Calculations on CaFeCoSi2 [I-4m2, #119] with r2SCAN meta-GGA yield a T$_N$ of 107 K, a magnetic ordering temperature in the mean-field approximation of 160 K, a θ$_{CW}$ of 81 K, a magnon bandwidth W of 125 meV, a spin-wave velocity along the fastest direction of 29 km s⁻¹ and a min. magnon speed of 19 km s⁻¹.

With r²SCAN+U, we obtain for CrSO4·3H2O [Cc] a 1D u$_{rms}$(Cr) at 298 K of 0.109 Å, a 1D u$_{rms}$(H) at 298 K of 0.182 Å, a 1D u$_{rms}$(S) at 298 K of 0.103 Å and a 1D u$_{rms}$(O) at 298 K of 0.139 Å.

Calculations on Ta on Al's site in α-Al2O3 [R-3c] (in the growth that favours it most) with r²SCAN with HSE06 band edges yield a defect formation enthalpy with the Fermi energy at midgap of 1.89 eV.

With r²SCAN+U, we obtain for MoSrF$_6$ [No. 149] a formation energy relative to the convex hull of 17 meV per atom.

Calculations on KLi4Cu3Cl12 [Im-3] with HSE06 hybrid DFT yield a maximum magnitude of the atomic-sphere moment μ(Cu) of 0.64 μB.

Calculations on AuIrSc$_2$C [No. 123] with r2SCAN meta-GGA yield an Ir-site V$_{zz}$ of -63.5 ×10²¹ V/m² and an asymmetry parameter of the electric field gradient at Ir of 0.00.

With r²SCAN+rVV10 with HSE06 band edges, we obtain for an As$_\text{W}$ center in 2H-tungsten disulfide (in the growth limit that most favours this defect) a defect formation enthalpy with the Fermi energy at midgap of 2.86 eV.

Calculations on Co$_4$FeHf$_5$ [No. 123] with r²SCAN+SOC yield a m$_{orb}$(Fe) for M ∥ c of 0.026 μB and a μ$_{orb}$ of Fe (spins ∥ [110]) of 0.026 μB.